{"formula": "HfₓCr₁₋ₓO₂ (x = 0.75)", "sg": "P2₁/c", "case": "random solid solution", "xc": "DFT (r2SCAN)", "net spin magnetic moment per atom [μB/atom]": 0.00, "volume expansion relative to Vegard's rule [%]": 1.1}